Calculated properties

1. TiSnSb (Fddd): r²SCAN Ti 3d PDOS at EF (states/eV/Ti atom) 0.89, Sn 5s PDOS at EF (states/eV/Sn atom) 0.013, Sn 5p PDOS at EF (states/eV/Sn atom) 0.30, Sb 5s PDOS at EF (states/eV/Sb atom) 0.013, Sb 5p PDOS at EF (states/eV/Sb atom) 0.28